Simulation summary

La-doped wurtzite GaN with La on 16.7% of cation sites, (0001) growth plane, -2% biaxial strain, disorder represented by a single quasi-random Ga40La8N48 supercell
functional: LDA
remark: not checked against measurements
lattice constant a: 3.219 Å
unit-cell edge c: 5.363 Å

[Cu(C4H13N3)(H2O)]⁺ cation in water, roughly tetrahedral, singlet, ligand bound by 3 amine N; ligand, in any protonation state: diethylenetriamine
functional: ωB97M-V/SMD//B3LYP-D4 with no outer waters
lowest Wiberg bond order from Cu to the ligand's amine N: 0.06
highest Wiberg bond order from Cu to the ligand's amine N: 0.19
Cu–OH₂ bond order (Wiberg): 0.09

AlCTa2 (space group P6_3/mmc, hexagonal), H interstitial, H2 partial pressure of 1 bar, provided no compound precipitates
functional: r²SCAN
remark: not checked against measurements
log₁₀ ceq (dissolved H atoms per host atom, T = 100 °C): -8.5
log₁₀ ceq (dissolved H atoms per host atom, T = 400 °C): -6.3
log₁₀ ceq (dissolved H atoms per host atom, T = 800 °C): -5.2

the aqueous cleavage of the Ge-Ge bond of GeH2(GeH3)-GeH3 (a cluster model of germanium) by water (helped by HF), 3 further explicit waters, etchant at 1 mol/L, direct path with no adduct
functional: B3LYP-D4/C-PCM
remark: this method missed its lab check; ωB97M-V's barriers for Ge and SiGe are far above those from measured etch rates
free energy rise between the two structures that determine the ωB97M-V barrier (25 °C): 175.8 kJ/mol

t-ZrO2 (100) slab in vacuum (P42/nmc, 8 cation layers), bare surfaces, 2 × 1 lateral supercell, indices for lattice parameters 3.6, 3.6 and 5.2 Å
functional: one-shot HSE06 on r²SCAN+rVV10 orbitals and geometries
remark: not checked against measurements; the film left that phase as it relaxed, and what it became depends on the search; the k-mesh can miss a band edge
E_vac − E_VBM averaged over both surfaces: 6.75 eV
EA (average of both surfaces): 1.55 eV
calculated bandgap (counting any surface states): 5.2 eV

Br-adsorbed Pt(111) (θ = 11.2 Br/nm², initially adsorbate-free surface), cell area 0.80 nm²
functional: r²SCAN+rVV10
remark: a rebuilt layer, which a real surface needn't reach; r2SCAN+rVV10's magnetism here may be an artefact; this method missed its lab check on level shifts
electron work function: 6.58 eV
work-function difference, modified minus unmodified surface: 0.79 eV

gas-phase reaction SnCl3(NHEt) → SnCl3 + NHEt
functional: CCSD(T)//PBE0-D3(BJ)
remark: not checked against measurements
enthalpy of bond dissociation at 298 K: 281.4 kJ/mol

Co (space group P63/mmc), Mg on Co's site at the basal ⟨a⟩ edge dislocation, Burgers vector 1/3⟨11-20⟩, line along ⟨1-100⟩, glide plane (0001), one defect per 8.7 Å of line
functional: RPBE
remark: the same calculation in r2SCAN missed its lab check in other metals
binding energy to the dislocation (positive = attractive): 0.56 eV

gaseous Cu(NH2)2⁺, singlet, rearranged, cation of: diamidocopper
functional: ωB97X-D3(BJ)
zero-point energy EZP: 1.551 eV
lowest harmonic vibrational frequency: 177 cm-1
highest harmonic frequency ω_max: 3612 cm-1

Si2N2O-covered Si(001), Si atom (bonded to 3 N at 1.63 to 1.85 Å and 1 O at 1.69 Å; 1.6 Å from the defect's centre; 4.0 Å into the amorphous Si2N2O from the interface) at an N dangling bond (backed by two Si) (charge -1; 4.5 Å into the amorphous Si2N2O from the interface) in a stack
functional: HSE06 ΔSCF
remark: atoms' shifts narrowly missed their lab check; one small model of the interface; the frozen core made Si's shifts 12% too large in test molecules
ΔBE (Si 2p, same atom, with defect minus without): -1.55 eV

amorphous Ga-Zn oxide (Ga:Zn = 1:5), Zn atom (neighbours O at 1.89, 1.95 and 2.01 Å; H at 1.64 Å; nearest metal Zn at 3.06 Å; 1.64 Å from the defect) at interstitial H (charge -1; as H on metal; nearest metals Zn at 1.6 Å, Zn at 1.8 Å, Zn at 1.9 Å, Zn at 3.3 Å and Zn at 3.4 Å)
functional: HSE06 ΔSCF on r²SCAN geometries
remark: not checked against measurements; a learned potential made the glass; usually not the lowest form at this charge; without the cell's charged background, about 0.2 eV higher per unit of positive charge
Zn 2p core-level binding energy shift relative to the Zn average in the defect-free film: -0.15 eV

gaseous LiBr, name: lithium bromide
functional: ωB97X-D3(BJ)
zero-point energy EZP: 0.036 eV
vibrational wavenumber in the harmonic approximation: 581 cm-1

free-standing Hf0.5Zr0.5O2 slab (parent phase: polar orthorhombic Pca21, orientation: (111), cation layers: 5), c-axis polarization, alternating hafnium and zirconium planes, uptake of 3 H2O per face, negative face gaining 1 H⁺ from the positive face, both per 45 Å² cell
functional: one-shot HSE06 on r²SCAN+rVV10 orbitals and geometries
remark: not checked against measurements
surface energy σ (mean of both faces, relative to the crystal and free H2O at 0 K): 0.1 J/m²
E_rel w.r.t. monoclinic P21/c bulk and H2O(g) at 0 K: 89.8 meV per cation
energy of the parent bulk crystal relative to the bulk monoclinic (P21/c) phase: 66.1 meV per cation
H2O adsorption energy per cell relative to the bare film (negative = favorable): -6.865 eV

AlN, Ta-for-Al substitution, charge state +2, free-carrier scattering neglected, defect concentration 1 × 10²⁰ cm⁻³, directionally averaged
functional: PBEsol (partly with r²SCAN force constants) + T-matrix and Boltzmann transport
remark: the same calculation in r2SCAN missed its lab check on dopants that give free carriers; the defect's scattering is probably a little low
κL (300 K, defect IFC perturbation only): 214 W/(m·K)

bare RuAl(110) surface, surface Ru atom (bonded to 6 Al and 4 Ru, and to Hf and I of the adsorbate; 0.1 Å above the adsorbate-free surface's top heavy atom; one of 2 alike) beside intact adsorbed HfI4, adsorbate coverage of 1.00 per nm²
functional: r²SCAN on r²SCAN+rVV10 geometries
remark: partly dissociated, with a bond stretched by over 18%
Bader atomic charge q(Ru) in the electronic ground state: -1.75 e
Bader charge on Ru in the core-hole state, including the charge of the hole: -1.59 e

a-InGaZnO (In:Ga:Zn = 4:1:1), In atom (bonded to 6 O at 2.11 to 2.32 Å), defect-free, melt-quenched sample 4
functional: r²SCAN with semicore states
remark: such values missed their lab check, which had only other elements; a learned potential made the glass
QCC C_Q for In-115: -246 MHz

[Cu(CO3)(H2O)4](aq), octahedral, doublet, ligand bound by 2 O; ligand, in any protonation state: carbonate
functional: ωB97M-V/SMD//B3LYP-D4 with 12 explicit outer waters
net IAO charge on the outer-sphere waters: 0.05 e

clean β-Si3N4(0001) surface, band of the symmetric C-H stretch of CH2 bonded to C and N (one mode per cell) at the reacting site after the step Hf(NEtMe)4 → Hf(NEtMe)3* + NEtMe*, simulation cell of 1.5 nm²
functional: rev-vdW-DF2
remark: not checked against measurements; the product may have lower forms
infrared intensity I⊥ (per cell, field perpendicular to the surface plane): 0.0 km/mol

am-InGaZnO4, Ga atom (bonded to 4 O at 1.83 to 1.86 Å) (the lower in coupling of 2 such), defect-free, melt-quenched sample 1
functional: r²SCAN
remark: such values missed their lab check; a learned potential made the glass
⁷¹Ga QCC (C_Q): -10.3 MHz
quadrupole asymmetry parameter η: 0.89

gaseous W(CO)4(PH3)⁻, doublet, anion of: tetracarbonyl(phosphine)tungsten
functional: ωB97X-D3(BJ)
min. W-C distance (centre to ligand): 1.941 Å
longest W(center)–C(ligand) distance: 2.028 Å
W–P distance: 2.423 Å
minimum bond angle θ(C–W–C): 90 deg
largest angle subtended at W by two C atoms: 160 deg
smallest angle between W–C and W–P bonds at the same W atom: 88 deg

bare CoSi2(111), ending in a Si-Co-Si trilayer, C atom (bonded to 3 C and N; C-C 1.52 to 1.53 Å, C-N 1.55 Å) of intact adsorbed SiH2(NHtBu)2, coverage 0.91 per nm²
functional: PBEsol ΔSCF on r²SCAN+rVV10 geometries
remark: its lab check passed, but had no case like this; at best metastable, as a reacted form is lower
C 1s XPS peak position on a Fermi-referenced binding-energy scale calibrated with one measured line: 286.35 eV

Sc4NCl6 (space group Pbam), r2SCAN structure, axes c < a < b
functional: r²SCAN + Boltzmann transport with a constant mean free path
remark: this method missed its lab check; so anisotropic that a polycrystal's value can lie far from the mean; numerically unsure, as it hardly conducts in one direction
weak-field ordinary Hall coefficient at 295 K with the magnetic field along the a axis: -30.3 ×10⁻¹⁰ m³/C
ordinary low-field Hall coefficient RH for B ∥ b at 295 K (negative for electrons): -30.6 ×10⁻¹⁰ m³/C
normal Hall coefficient at 295 K in a weak magnetic field parallel to c (negative for n-type conduction): 120 ×10⁻¹⁰ m³/C
ordinary ⟨RH⟩ (295 K, B → 0, orientation average): 19.8 ×10⁻¹⁰ m³/C

surface reaction CH3CH(CH)CH3_ads → CH3CH(C)CH3_ads + H_ads on CoAl(110), Al/Co termination
functional: RPBE//rev-vdW-DF2
barrier height from the adsorbed reactant to the transition state: 0.02 eV

the reaction hfac* → CF3C(O)CC(CF3)O* + H* on Al-terminated θ-CuAl2(001), hfac: hexafluoroacetylacetonate
functional: harmonic transition-state theory on RPBE//rev-vdW-DF2
remark: the surface itself rearranges; the saddle has no imaginary mode on a rigid slab; a much lower path may exist
log10(kf/s⁻¹) at 200 °C: -7.2
log10(kf/s⁻¹) at 300 °C: -3.6
log10(kf/s⁻¹) at 400 °C: -1.1

amorphous Al2O3 at zero adsorbate coverage, reaction Al* + WCl6(g) → [1 W in Al's place, with 3 Cl adsorbed]* + AlCl3(g) at a top Al atom (originally bonded to 3 O), cell area 1.11 nm²
functional: HSE06-D3(BJ)//r²SCAN+rVV10
remark: not checked against measurements; one patch of a glass that a learned potential made
ΔE_rxn of the conversion: -2.93 eV

amorphous SiO2 with 4.1 OH per nm², reaction O-[C4H12NSi]* + HfCl4 → O-HfCl3* + [C4H12NSi]Cl at a full inhibitor layer of bis(dimethylamino)dimethylsilane (bound by SiMe2(NMe2)2 + H* → SiC4H12N* + C2H7N; 2.1 per nm²), 1.45 nm² cell
functional: HSE06-D3(BJ)//r²SCAN+rVV10
remark: not checked against measurements; from a constrained structure, not a true saddle; one patch of a glass that a learned potential made; the slab has a lower form
saddle-point energy relative to the isolated reactants: 0.35 eV
activation energy from the adsorbed state: 1.41 eV

substrate-free ultrathin film of anatase-type TiO2 (parent space group I41/amd, (112) orientation, 10 cation layers), adsorbate-free
functional: r²SCAN+rVV10
remark: not checked against measurements; these methods wrongly put other TiO2 phases below rutile
total energy minus that of the bulk rutile (P42/mnm) phase: 210.8 meV per cation
ΔE_bulk of the parent crystal vs. rutile (P42/mnm): -4.3 meV per cation

Re3B (space group Cmcm)
functional: LAK
remark: not checked against measurements; the lattice has imaginary phonons at 295 K in one or more functionals
Sharvin conductance per unit area through the (111) plane: 0.904 ×10¹⁵ S/m²
average Sharvin conductance per unit area over all plane orientations: 0.797 ×10¹⁵ S/m²

substitutional In on the Ni site 0.7 Å below the Ni-terminated δ-Ni2Si(100) surface, In relaxes to an off-site position, axes chosen so that b < a < c
functional: r²SCAN+rVV10 on rescaled rev-vdW-DF2 geometries
remark: the same calculation in rev-vdW-DF2 missed its lab check on pure metals; reference state: a host atom moved far off its site
segregation energy E_seg with respect to the same type of site at a depth of 3.8 Å (negative if this site is favoured): -2.58 eV

Ru(0001), with a quarter layer of O in hcp hollows (2×2), C atom (bonded to O and S, and to 3 Ru of the surface) of intact adsorbed COS, coverage 0.99 per nm²
functional: r²SCAN+rVV10
remark: partly dissociated, with a bond stretched by over 18%; at best metastable, as a reacted form is lower
length of the C–O bond: 1.25 Å
length of the C–S bond: 1.84 Å
shortest C(adsorbate)–Ru(surface) bond length: 2.02 Å
d_max(C–Ru_surf): 2.45 Å
height relative to the topmost heavy atom of the surface before adsorption: 0.4 Å

amorphous InZnO_x (In/Zn = 1/5), O atom (bonded to 1 In and 3 Zn at 1.94 to 2.26 Å), defect-free, melt-quenched sample 2
functional: r²SCAN
remark: such values missed their lab check; a learned potential made the glass; the sign means little, as η is near 1
nuclear quadrupole coupling constant C_Q of ¹⁷O: -2.59 MHz
quadrupole asymmetry parameter η: 0.98

Si, Ag substitutional, most stable configuration of each charge state
functional: DD-r²SCAN
remark: the spin is unsure
relaxation volume for q = -1, EF at the VBM: 3.3 Å³
charge-state -1 relaxation volume, Fermi level pinned to the conduction band edge: 6.1 Å³
biaxial strain coefficient of the defect formation energy ((001) plane, tensile positive), lowest value over all orientations, charge state -1, Fermi energy at the valence-band edge: -180 meV/%
largest (most positive) strain derivative of the formation energy among defect orientations, (001) biaxial tension, charge state -1, Fermi level at the valence band maximum: 51 meV/%
dE_f/dε for uniaxial stress ∥ [110] (ε > 0 in tension, q = -1, EF = E_VBM, min. over orientations): -84 meV/%
max. dE_f/dε over orientations (uniaxial stress ∥ [110], tensile ε > 0, q = -1, EF = E_VBM): 24 meV/%